hexagonal ruthenium(III) bromide (P6_3/mcm), neutral Br vacancy defect (Vac_Br), 24-atom cell; r2SCAN+rVV10; mean density of states in a window of roughly ±0.4 eV centred on EF 0.707 states/eV per atom
Ti5Ru4Rh (P4/mmm), (101) surface, 12.0 Å film; DFT (PBEsol); work function Φ 3.81 eV
CaPdSeO6 (P312); MACE-MPA-0 (machine-learned potential); average volume per atom 12.7 Å3/atom
trigonal Al2 C4 Ta5 Ti1 (P3m1), Hf on the Ti site (Hf_Ti), 1 in 4; r2SCAN-L; mean density of states in a window of roughly ±0.4 eV centred on EF 0.291 states/eV per atom
orthorhombic Al3 Ge2 Mn3 Si1 (Fmm2); SevenNet-0 (machine-learned potential); speed of sound (shear waves, polycrystal) 2.803 km/s; Debye temperature from elastic constants 398.8 K
tetragonal Au1 Nb2 Ta3 (P4/mmm), neutral Ta vacancy defect (Vac_Ta) (next to 4 Au, 4 Nb and 6 Ta), 24-atom cell; r2SCAN meta-GGA; average outward breathing displacement of the defect's nearest neighbours -0.054 angstrom; max. displacement of host atoms 0.175 angstrom
monoclinic Al5 As4 Ga3 P4 (Cm); GFN1-xTB (tight binding); modulus of rigidity (Hill average) 23.30 GPa; VRH-averaged elastic modulus E 60.37 GPa; highest phonon frequency at q = 0 for the cell used in the calculation 389.5 1/cm; Hill-averaged Poisson ratio 0.295; theoretical Vickers hardness (Hv, empirical model) 3.519 GPa; longitudinal sound velocity vl (polycrystalline) 4.859 km/s
Cr3As (Pm-3n), neutral C interstitial, 32-atom cell, from the pure elements; DFT (PBEsol); formation energy 3.92 eV
tetragonal Ir2 Mo1(001) surface (I4_1/amd), 17.3 Å film; vdW-DF-cx; work function Φ 4.83 eV
tetragonal Co2 Mo4 Nb1 Ti5 (I4/mmm); r2SCAN+rVV10; net spin moment 0.06 μ_B/atom
TiRhCoSn (F-43m), In substituting for Sn, 1 in 8; r2SCAN+rVV10 (remark: not the ground state); mean density of states in a window of roughly ±0.4 eV centred on EF 0.267 states/eV per atom; spin polarization near EF 82.24 %; net spin magnetization integrated over the cell 15 μ_B; largest single-site spin moment (m_max) 1.612 μ_B
Li2MnBr5 (Cm), Cd substituting for Mn, 1 in 4; r2SCAN+rVV10; net spin magnetization integrated over the cell 3 μ_B; largest single-site spin moment (m_max) 3.870 μ_B
rhombohedral Al2 Ga3 P2 Sb3(11-20) surface (R3m), 6.2 Å film; PET-OMat-S (machine-learned potential); surface energy γ 0.50 J/m²
Co4PdAl5 (P4/mmm), (101) surface, 8.3 Å film; r2SCAN meta-GGA; avg. NN distance rNN 2.453 angstrom; film thickness measured between the outermost atomic centers 7.891 angstrom; minimum distance between any two atoms 2.384 angstrom
monoclinic Ge1 Ni1 Y2(010) surface (P2_1/m), 4.1 Å film; HISS; calculated energy band gap 0.39 eV
tetragonal Al1 Co1 Ta4 (P4/mcc); DFT-LDA (remark: doubtful: it includes the strain energy of another functional's geometry); formation energy per atom -0.19 eV per atom
tetragonal In1 Mg2 Pd9 (P4/mmm); r2SCAN meta-GGA; mean density of states in a window of roughly ±0.4 eV centred on EF 0.782 states/eV per atom
tetragonal Ag3 Cu1(110) surface (P4/mmm), 4.0 Å film; WC; calculated energy band gap 0.00 eV
orthorhombic Nb1 Pt1 Si1 (Pnma), Cu on the Pt site (Cu_Pt), 1 in 8; r2SCAN meta-GGA; cell length a 6.440 angstrom; b-axis length 3.800 angstrom; c-axis lattice parameter 7.385 angstrom; doped-site bond distance d_avg, averaged over the 4 nearest neighbours 2.401 angstrom; ΔV/V (per-atom volumes) -0.852 %
tetragonal Ta8 Zn1 (I4/mmm); r2SCAN meta-GGA; cell length a 9.638 angstrom; c-axis lattice parameter 3.419 angstrom
tau-MnAl (P4/mmm), Lu substituting for Mn, 1 in 16; HSE06 hybrid DFT (remark: doubtful: it includes the strain energy of another functional's geometry); energy of substitution -0.27 eV
β-K2SO4-type barium orthosilicate, Sb on the Si site (Sb_Si), 1 in 4; r2SCAN meta-GGA; energy of substitution 7.04 eV
Ba3MgLa3Se8 (R-3m), neutral Ba vacancy, 30-atom cell; HSE06 hybrid DFT; mean density of states in a window of roughly ±0.4 eV centred on EF 0.000 states/eV per atom
tetragonal Nb8 Ni1(100) surface (I4/mmm), 9.6 Å film; BEEF-vdW (remark: doubtful: it includes the strain energy of another functional's geometry); surface energy γ 2.65 J/m²
tetragonal As5 Ga7 P2 (I-4m2), Te on the As site (Te_As) (site 3 of 3), 1 in 10; r2SCAN+D3(BJ)-ATM (remark: doubtful); energy of substitution 1.49 eV
ScAuAg (P4/mmm), (110) surface, 9.9 Å film; DFT (PBEsol); work function Φ 4.17 eV
trigonal Hf2 N3 V1(10-10) surface (P-3m1), 10.8 Å film; HSE12+SOC (remark: doubtful); calculated minimum direct band gap 0.533 eV
tetragonal Hg1 P2 (P4_32_12), Sb on the P site (Sb_P) (next to 2 P), 1 in 32; r2SCAN meta-GGA; energy of substitution 0.61 eV
orthorhombic Al2 B2 Mn3(100) surface (Cmmm), 4.3 Å film; r2SCAN meta-GGA; net spin moment 1.46 μ_B/atom
Heusler FeCo2Ge (Fm-3m), Re substituting for Fe, 1 in 8; rMS-RPBEl; mean density of states in a window of roughly ±0.4 eV centred on EF 0.645 states/eV per atom; spin polarization near EF -50.80 %; net spin magnetization integrated over the cell 46.04 μ_B; largest single-site spin moment (m_max) 3.028 μ_B
monoclinic Au2 Sn2 Sr3 (C2/m), neutral Au antisite on the Sn site (Au_Sn), 28-atom cell, from the pure elements; r2SCAN+SOC (remark: doubtful: it includes the strain energy of another functional's geometry); formation energy 0.18 eV
Ba2GeP2 (P21/c), Sn substituting for Ge, 1 in 8; HSE06 hybrid DFT; cell length a 8.631 angstrom; b-axis length 9.590 angstrom; c-axis lattice parameter 7.554 angstrom; doped-site bond distance d_avg, averaged over the 3 nearest neighbours 2.517 angstrom; ΔV/V (per-atom volumes) 0.959 %